- Sr3La3Zn2RuO12 (Cm): r²SCAN shifted to the HSE06 gap refractive index in the long-wavelength limit 2.14, electronic contribution to the dielectric constant 4.60, refractive index at 589 nm 2.26, static electronic birefringence 0.034, birefringence Δn at 589 nm 0.069, direct absorption onset at α = 1 μm⁻¹ 2.33 eV
- Sr$_4$P$_2$BrCl (P2/m): r²SCAN+rVV10 shifted to the HSE06 gap refractive index in the long-wavelength limit 2.25, electronic contribution to the dielectric constant 5.06, refractive index at 589 nm 2.52, static electronic birefringence 0.020, birefringence Δn at 589 nm 0.109, direct absorption onset at α = 1 μm⁻¹ 2.32 eV
- Zn2InAsO6 (C2/c): r²SCAN shifted to the HSE06 gap refractive index in the long-wavelength limit 1.94, electronic contribution to the dielectric constant 3.77, refractive index at 589 nm 1.99, static electronic birefringence 0.051, birefringence Δn at 589 nm 0.047, Abbe value 26
- Sn$_2$Cl$_3$F (C2/m): r²SCAN+rVV10 shifted to the HSE06 gap refractive index in the long-wavelength limit 2.07, electronic contribution to the dielectric constant 4.27, refractive index at 589 nm 2.15, static electronic birefringence 0.056, birefringence Δn at 589 nm 0.059, Abbe value 17
- VCrNaSe$_4$ (Pm): r²SCAN shifted to the HSE06 gap refractive index in the long-wavelength limit 3.38, electronic contribution to the dielectric constant 11.4, refractive index at 589 nm 2.99, static electronic birefringence 1.108, birefringence Δn at 589 nm 0.637, direct absorption onset at α = 1 μm⁻¹ 0.95 eV
- CeLaK$_2$Te$_4$ (P2/m): r²SCAN+rVV10 shifted to the HSE06 gap refractive index in the long-wavelength limit 2.31, electronic contribution to the dielectric constant 5.32, refractive index at 589 nm 2.46, static electronic birefringence 0.136, birefringence Δn at 589 nm 0.189, direct absorption onset at α = 1 μm⁻¹ 3.22 eV
- Nb$_4$O$_5$ (P4$_2$/nmc): r²SCAN shifted to the HSE06 gap refractive index in the long-wavelength limit 4.00, electronic contribution to the dielectric constant 16.0, refractive index at 589 nm 3.89, static electronic birefringence 0.582, birefringence Δn at 589 nm 0.251, direct absorption onset at α = 1 μm⁻¹ 0.95 eV
- CuBa$_2$O$_2$F (R$\bar{3}$m): r²SCAN shifted to the HSE06 gap refractive index in the long-wavelength limit 1.82, electronic contribution to the dielectric constant 3.31, refractive index at 589 nm 1.87, static electronic birefringence 0.077, birefringence Δn at 589 nm 0.095, Abbe value 21
- β-Ni$_2$As$_2$O$_7$: r²SCAN+U shifted to the HSE06 gap refractive index in the long-wavelength limit 1.85, electronic contribution to the dielectric constant 3.42, refractive index at 589 nm 1.88, static electronic birefringence 0.018, birefringence Δn at 589 nm 0.018, Abbe value 40
- MnH2I4 (P-1): r²SCAN+U+rVV10 shifted to the HSE06 gap refractive index in the long-wavelength limit 2.09, electronic contribution to the dielectric constant 4.37, refractive index at 589 nm 2.18, static electronic birefringence 0.365, birefringence Δn at 589 nm 0.433, Abbe value 17
- HfUNa$_2$N$_4$ (P2/m): r²SCAN shifted to the HSE06 gap refractive index in the long-wavelength limit 2.54, electronic contribution to the dielectric constant 6.45, refractive index at 589 nm 2.75, static electronic birefringence 0.591, birefringence Δn at 589 nm 0.734, direct absorption onset at α = 1 μm⁻¹ 2.45 eV
- KRbSiSeS$_2$ (C2/m): r²SCAN+rVV10 shifted to the HSE06 gap refractive index in the long-wavelength limit 1.95, electronic contribution to the dielectric constant 3.79, refractive index at 589 nm 2.00, static electronic birefringence 0.133, birefringence Δn at 589 nm 0.159, Abbe value 22